Calculated properties

1. Mg2Cr8Ir4Pd9Ag (Pm), (001) surface: r²SCAN (remark: on the MgPd side of (001), C next to Pd, O to Mg and Pd) r²SCAN barrier height ΔE‡ for dissociating adsorbed CO2 1.80 eV, ΔE‡_diss from CO2(g) (r²SCAN) 1.02 eV, DFT-r2SCAN energy of side-by-side CO2 dissociation products -0.07 eV, transition-state (TS) energy for CO2 splitting at the r2SCAN level 1.02 eV